When monoclinic Co3NiSi8 (C2/m, monoclinic) ((100) in-plane biaxial strain of +1.6%) is calculated with optB88-vdW, the density of states within about 0.4 eV of the Fermi energy is 0.298 states/eV per atom.
We ran PET-OMAD-S (machine-learned potential) on monoclinic In4NPAs2 (Cm, monoclinic) ((001) in-plane biaxial strain of +1.6%) and found that its mean atomic volume is 24.3 Å3/atom.
When trigonal In2GaAs2Sb (P-3m1, trigonal) ((0001) in-plane biaxial strain of -0.8%) is calculated with WC, the density of states within about 0.2 eV of the Fermi energy is 0.491 states/eV per atom.
When triclinic AuIn2Sb2 (P-1, triclinic) ((001) in-plane biaxial strain of +1.5%, no out-of-plane cell relaxation) is calculated with WC, the calculated bandgap energy is 0.00 eV.
When TlInClBr (P4mm) (-1% uniaxial strain along [001]) is calculated with PET-OMat-S (machine-learned potential), the E_strain is 0.176 meV per atom and the tension-positive uniaxial stress is -0.173 GPa.
Experimentally, unstrained Li2CdSnS4 (Pmn21) has an optical gap of 3.26 eV (diffuse-reflectance spectroscopy). We ran DFT-LDA on Li2CdSnS4 (Pmn21) (+2.4% biaxial strain in the (001) plane) and found that its calculated bandgap energy is 1.64 eV.
We ran DFT (PBEsol) on YGaAl2O6 (Pm) and found that its me* is 0.40 m_0.
We ran DFT-LDA on AuInSn2 (P-3m1) and found that its mean atomic volume is 24.9 Å3/atom.
When InGa7Se8 (P3m1) is calculated with SevenNet-0+D3(BJ) (machine-learned potential), the mean atomic volume is 25.4 Å3/atom.
When cubic RuTi (Pm-3m, cubic) (in the RuZr lattice) is calculated with DFT (PBEsol), the average nearest-neighbour interatomic distance is 2.799 Å and the average distance from the Ti site to its 8 nearest neighbors is 2.799 Å.
When trigonal NbMoN2 (P3m1, trigonal) is calculated with PET-OMat-S (machine-learned potential), the formation enthalpy is -0.46 eV per atom.
We ran DFT (PBE) on cubic tungsten triselenide (Pm-3m, cubic) and found that its volumetric mass density is 5.787 g/cm3, its average nearest-neighbour interatomic distance is 2.471 Å, its lattice parameter a is 4.942 Å and its average distance from the Se site to its 2 nearest neighbors is 2.471 Å.
We ran DFT (PBEsol) on monoclinic MgHgW2O8 (P2, monoclinic) and found that its formation enthalpy is -2.03 eV per atom.
When cubic hafnium oxysulfide (P213, cubic) is calculated with optB88-vdW, the calculated bandgap energy is 2.76 eV.
When W6Ir5Pt (Pmm2) (at 2.5 GPa) is calculated with DFT (r2SCAN), the lattice parameter a is 2.757 Å, the b-axis length is 13.38 Å, the cell length c is 4.846 Å, the volumetric mass density is 20.99 g/cm3, the average nearest-neighbour interatomic distance is 2.717 Å and the shortest Ir–neighbor distance in the first coordination shell is 2.692 Å.
When hexagonal Li4Sr (P63/mmc, hexagonal) (+2.4% strain applied along the [0001] axis) is calculated with DFT (PBE), the mean ε_trans is -0.826 %.
When trigonal GeSSe (P3m1, trigonal) is calculated with PBE+D3(BJ), the softest optical mode frequency at q = 0 (negative if unstable) is 28.58 cm-1.
We ran DFT-LDA on cubic Nb3As (Pm-3n, cubic) (remark: doubtful) and found that its density of states within about 0.2 eV of the Fermi energy is 0.456 states/eV per atom.
Measurements on AlP (F-43m) at ambient pressure find an electronic permittivity of 7.54. We ran PBE+D3 on wurtzite aluminum phosphide (at p = 1.5 GPa) and found that its softest optical mode frequency at q = 0 (negative if unstable) is 98.60 cm-1 and its orientationally averaged electronic relative permittivity εr,∞ is 8.146.
When Cd4SSe2Te (P3m1) (+1% biaxial strain in the (0001) plane) is calculated with DFT (r2SCAN), the lattice parameter a is 4.416 Å, the cell length c is 14.14 Å, the volumetric mass density is 5.337 g/cm3, the average nearest-neighbour interatomic distance is 2.649 Å, the shortest Te–neighbor distance in the first coordination shell is 2.780 Å and the distance from Te to its farthest first-shell neighbor is 2.843 Å.
When tetragonal Li6O2ClBr (P4/mmm, tetragonal) (+2.4% strain applied along the [001] axis) is calculated with DFT (PBE) (remark: without LO-TO splitting), the highest phonon wavenumber at q = 0 (without LO–TO splitting) is 534 cm-1.
When tetragonal HfZrTi2Se8 (P422, tetragonal) is calculated with MACE-MPA-0 (machine-learned potential), the mean atomic volume is 23.1 Å3/atom.
We ran HSE06@PBE on monoclinic GaAlBN3 (Cm, monoclinic) (at p = 8 GPa) and found that its calculated direct gap Eg,dir is 3.898 eV.
We ran PET-MAD-S 1.6 (machine-learned potential) on orthorhombic HfNbGe4 (F222, orthorhombic) and found that its softest optical mode frequency at q = 0 (negative if unstable) is 92.58 cm-1.
We ran Stillinger-Weber (force field) on orthorhombic Zn5S3SeTe (Imm2, orthorhombic) and found that its mean atomic volume is 22.3 Å3/atom.
When AlBNP (P-6m2) (-0.8% biaxial strain in the (0001) plane) is calculated with PBE+D3(BJ), the calculated direct gap Eg,dir is 0.939 eV.
Measurements on Co2TiO4 (Fd-3m) find a density of 5.1 g/cm³ and a = 8.465 Å (inverse spinel). When spinel cobalt orthotitanate (Fd-3m, cubic) is calculated with DFT (PBEsol), the volumetric mass density is 5.324 g/cm3, the average nearest-neighbour interatomic distance is 1.900 Å, the lattice parameter a is 8.307 Å and the average distance from the Co site to its 6 nearest neighbors is 2.054 Å.
When Ga3P2As (P3m1) is calculated with GW (G0W0 from LDA), the calculated direct gap Eg,dir is 1.686 eV.
We ran hybrid DFT (HSE06) on a two-dimensional structure of gallium telluride and found that its ionization potential (IP) is 5.35 eV.
We ran PBEsol+D3 on orthorhombic Ga3AlP2As2 (Amm2, orthorhombic) and found that its formation enthalpy is -0.39 eV per atom.
When δ′-dititanium nitride is calculated with DFT-LDA, the density of states within about 0.2 eV of the Fermi energy is 0.411 states/eV per atom.
When monoclinic SnSi3O8 (C2, monoclinic) is calculated with SevenNet-0 (machine-learned potential), the softest optical mode frequency at q = 0 (negative if unstable) is 67.21 cm-1.